First-principles data

[r2SCAN+rVV10] Sr3ScSb3 (P21/c), (100) surface, ending in SrSb over Sr: outward relaxation of surface Sb atoms relative to the slab center = -0.10 angstrom, outward relaxation of surface Sr atoms relative to the slab center = -0.24 angstrom
[r²SCAN] NbW5 (Cmmm), (010) surface, ending in half a plane of NbW over 2 W: outward relaxation of surface Nb atoms relative to the slab center = -0.10 angstrom, outward relaxation of surface W atoms relative to the slab center = -0.24 angstrom